When trigonal La2O3Y (P-3m1) is calculated with GAM (remark: without LO-TO splitting), the highest-frequency Γ mode without LO–TO splitting is 337 cm-1.
We ran r²SCAN on TaIr (Pnma) and found that its electron-phonon coupling constant λ is 0.413 and its electron mean free path at 300 K is 4.790 nm.
We ran r²SCAN on orthorhombic MgS3Sn (Pnma) and found that its hole eff. mass (directional harmonic avg.) is 0.486 m₀.
When monoclinic Ge4S7Te (Pm) (using the Hf4S7Te cell parameters) is calculated with rVV10, the DOS near EF (about ±0.4 eV) is 0.294 states/eV per atom.
We ran PET-OMat-S (machine-learned potential) on tetragonal AlHf4Ni (I422) and found that its K0 is 109 GPa.
When Ba2SrLu4O9 (R3) is calculated with MACE-MPA-0 (machine-learned potential), the volume is 16.0 Å^3/atom.
We ran r²SCAN on tetragonal AlCuNi2 (I4/mmm) (ε_biax = +1% in the (001) plane) and found that its min. optical phonon freq. at Γ (imag. as negative) is 197.0 cm-1.
When orthorhombic Ge3Ti2Zn (Amm2) (ε_biax = +2% in the (100) plane) is calculated with LDA, the calculated band-gap energy is 0.00 eV.
We ran TM on hexagonal Ba2CuGa2Zn (P-6m2) (remark: doubtful: it includes the strain energy of another functional's geometry) and found that its E_f is -0.18 eV/atom.
We ran AM05 on TiPtAl (P63/mmc) (remark: doubtful: it includes the strain energy of another functional's geometry) and found that its E_f is -0.91 eV/atom.
When SnPbSi2Te6 (P312) is calculated with LDA (remark: without LO-TO splitting), the highest-frequency Γ mode without LO–TO splitting is 470 cm-1.
When monoclinic InO4Rh (P21/c) is calculated with GGA-PBEsol, the DOS near EF (about ±0.4 eV) is 0.646 states/eV per atom, the modulus of rigidity (Hill average) is 71.80 GPa, the Hill-averaged Young's modulus is 188.9 GPa, the Poisson's ratio from the Hill-averaged bulk and shear moduli is 0.316, the longitudinal acoustic velocity (polycrystalline average) is 6.278 km/s and the polycrystalline transverse sound velocity is 3.258 km/s.